crystal & space group & case & theory & result & experiment \\
\hline
Rb₂ZnSnTe₄ & C2/c & - & r2SCAN+rVV10 & energy of formation -0.76 eV per atom & - \\
monazite-type CaSO4 & P21/c & - & r2SCAN+rVV10 & shear modulus 41 GPa; Young's modulus 106 GPa & CaSO4 (anhydrite, Cmcm): shear modulus 34 GPa, Young's modulus 79 GPa \\
MgBeBN & P3̄m1 & (011̄1) surface plane & r2SCAN meta-GGA & surface energy 1.56 J/m² & - \\
orthorhombic ZnSnN₂ & Pna2₁ & - & HSE06 hybrid DFT & computed least direct gap 1.36 eV & - \\
Sc₆GeSe₅ & C2/m & - & r2SCAN meta-GGA & bulk modulus 84 GPa & - \\
Ac3Os & R-3c & - & linear response in r2SCAN & electron-phonon coupling λ in r2SCAN 0.32 & - \\
Zn2BeTe2Se & Cmc21 & - & DD-RSH-CAM with spin-orbit coupling & computed excess of the least direct gap over the band gap by DD-RSH-CAM 0.06 eV & - \\
c-Zr₃N₄ & I4̄3d & temperature: 300, carriers: electrons, doping: 19 & r2SCAN meta-GGA & polar phonon's effective energy 74 meV; longitudinal modulus, as AMSET was given it 339 GPa & - \\
HfIr₆InB & F4̄3m & - & DFT (PBEsol) & energy of formation -0.47 eV per atom & - \\
ordered ZnI₂.₅Cl₀.₅ & C2 & - & r2SCANh & computed least direct gap 2.95 eV; computed band gap with spin-orbit coupling 2.66 eV; density 4.11 g/cm³; energy above competing phases 11 meV/atom & - \\
PdCd & P6₃/mmc & - & r2SCAN meta-GGA & density 10.49 g/cm³; cohesive energy 2.90 eV/atom; states at Fermi level 0.35 per eV per atom & - \\
ordered PbAs₀.₂₅P₀.₇₅ & R3̄ & (101̄1) surface plane & r2SCAN+rVV10 & surface energy 0.50 J/m² & - \\
CeC & P6₃mc & nonmagnetic calculation & r2SCAN meta-GGA & computed band gap 0.19 eV & - \\
CsPb₂I₅ & Cmmm & - & HSE06 hybrid DFT & computed least direct gap 2.16 eV; computed band gap with spin-orbit coupling 1.19 eV & - \\
Hf₅O₂N₅ & C2/m & - & r2SCAN meta-GGA & density 11.88 g/cm³; energy above competing phases 57 meV/atom; cohesive energy 7.49 eV/atom; states at Fermi level 0.08 per eV per atom & - \\
IrTa₃O₉ & P6₃22 & gap: HSE06, wavelength: 589, thickness: 500 & r2SCAN with independent particles and HSE06's gap, at long wavelengths & long-wave refractive index by independent particles 2.38; long-wave birefringence by independent particles 0.106 & - \\
CaSc3Ge4Te4 & P4mm & - & r2SCAN+rVV10 & net moment 0.00 μB per atom & - \\
CuMoO₂ & R3̄m & (0001) surface plane & r2SCAN+U & surface energy 1.57 J/m² & - \\
Mg₂Ti₃O₈ & P1̄ & - & PBE0 & electronic permittivity 4.19; lowest optical vibration at Γ 122 cm⁻¹; highest vibration at Γ, with the longitudinal shift 869 cm⁻¹ & - \\
Sb₂SiTe₄ & R3̄m & - & HSE06+D3 & net moment 0.00 μB per atom & - \\
Mg₄CuAg₃Sb₄ & I4̄m2 & - & r2SCANh & computed least direct gap 0.78 eV; density 6.22 g/cm³; energy above competing phases 26 meV/atom & - \\
W3O8 & Cmmm & - & r2SCAN meta-GGA & width of the clear window above the lowest plasmon 0.96 eV; width of the hyperbolic range of photon energy 0.45 eV; chroma C* 89; lightness L* 78; redness a* -13; yellowness b* 88 & - \\
Cs₂Te₂S & Pnma & - & r2SCAN meta-GGA & electronic permittivity by r2SCAN 5.62 & - \\
YCrB4-type HoAlB₄ & - & - & r2SCAN meta-GGA & energy of formation -0.56 eV per atom & - \\